LAK on r2SCAN geometries predicts that an O atom (bonded to 2 In and 2 Zn; 2.92 Å from the defect) at interstitial H (charge -1; as a hydroxyl; nearest metals Zn at 2.3 Å, Ga at 2.3 Å, In at 2.5 Å, Ga at 2.8 Å and In at 2.8 Å) in a-InGaZnO4 model prepared by cooling at 3 K/ps (remark: such values missed their lab check; a learned potential made the glass; it may ionize in a larger cell; metals trap two of the electrons, and in HSE06 such forms are almost never as stable as charge +1) has a quadrupole coupling C_Q of ¹⁷O of -1.97 MHz. r²SCAN gives an O atom (bonded to 1 In and 2 Zn; 2.98 Å from the defect) at interstitial H (charge +1; as a hydroxyl; nearest metals Zn at 2.5 Å, Zn at 2.5 Å, Zn at 2.6 Å, Zn at 2.7 Å and Ga at 3.2 Å) in a-InGaZnO (In:Ga:Zn = 1:1:4) (remark: such values missed their lab check; a learned potential made the glass) a quadrupole coupling C_Q of ¹⁷O of -3.28 MHz and a field-gradient asymmetry η of 0.81. LAK on r2SCAN geometries predicts that an O atom (bonded to 2 In, 1 Ga and 1 Zn; 3.52 Å from the defect) at interstitial H (charge -1; as a hydroxyl; nearest metals In at 2.6 Å, In at 2.6 Å, In at 2.7 Å, Ga at 2.8 Å and In at 2.8 Å) in a-InGaZnO (In:Ga:Zn = 2:2:1) (remark: such values missed their lab check; a learned potential made the glass; it may ionize in a larger cell; metals trap two of the electrons, and in HSE06 such forms are almost never as stable as charge +1) has a quadrupole coupling C_Q of ¹⁷O of 3.40 MHz. LAK on r2SCAN geometries gives an O atom (bonded to 1 Ga and 2 Zn at 1.82 to 1.96 Å) in a-InGaZnO (In:Ga:Zn = 2:1:2) (pristine structure from quench run 2) (remark: such values missed their lab check; a learned potential made the glass) a quadrupole coupling C_Q of ¹⁷O of -3.51 MHz. LAK on r2SCAN geometries predicts that an O atom (bonded to 1 In and 2 Ga at 1.83 to 2.10 Å) in a-InGaZnO (In:Ga:Zn = 1:3:2) (pristine structure from quench run 5) (remark: such values missed their lab check; a learned potential made the glass) has a quadrupole coupling C_Q of ¹⁷O of 4.24 MHz. r2SCAN with semicore states predicts that an O atom (bonded to 2 In, 1 Ga and 1 Zn at 1.89 to 2.64 Å) in a-InGaZnO (In:Ga:Zn = 1:2:1) (pristine structure from quench run 4) (remark: such values missed their lab check; a learned potential made the glass) has a quadrupole coupling C_Q of ¹⁷O of 5.05 MHz. r²SCAN predicts that an O atom (bonded to 1 In, 2 Ga and 1 Zn; 2.48 Å from the defect) at interstitial H (charge -1; as H on metal; nearest metals Ga at 1.7 Å, Ga at 1.7 Å, Ga at 2.8 Å, Ga at 3.1 Å and Zn at 3.3 Å) in a-InGaZnO (In:Ga:Zn = 2:1:1) (remark: such values missed their lab check; a learned potential made the glass; usually not the lowest form at this charge) has a quadrupole coupling C_Q of ¹⁷O of 4.42 MHz and a field-gradient asymmetry η of 0.76. r²SCAN predicts that an O atom (bonded to 2 Ga and 1 Zn; 3.65 Å from the defect) at interstitial H (charge -1; as a hydroxyl; nearest metals Zn at 2.3 Å, Zn at 2.3 Å, Ga at 2.5 Å, Ga at 2.8 Å and In at 3.0 Å) in a-InGaZnO (In:Ga:Zn = 1:1:2) (remark: such values missed their lab check; a learned potential made the glass; metals trap two of the electrons, and in HSE06 such forms are almost never as stable as charge +1; the sign means little, as η is near 1) has a quadrupole coupling C_Q of ¹⁷O of 5.28 MHz and a field-gradient asymmetry η of 0.90. r²SCAN gives an O atom (bonded to 3 Ga at 1.82 to 1.97 Å) (the higher in coupling of 2 such) in amorphous gallium-zinc oxide (5:1 Ga:Zn) (pristine structure from quench run 1) (remark: such values missed their lab check; a learned potential made the glass) a quadrupole coupling C_Q of ¹⁷O of 6.40 MHz and a field-gradient asymmetry η of 0.46.